Calculated properties

r2SCAN with independent particles and HSE06's gap, at 420 nm predicts that monoclinic La₃YO₆ [C2/m] (gap: HSE06, wavelength: 420, thickness: 500) has a refractive index at 420 nm, if that lies below the direct gap of 2.10 and a birefringence at 420 nm, if that lies below the direct gap of 0.033.